DFT results

formula, symmetry, case, method, remark, "PL FWHM (300 K, electron capture, initial charge 0) [eV]"
rutile SnO2, P42/mnm, Cu on Sn's site, DFT-HSE06, this method missed its lab check on levels, 0.60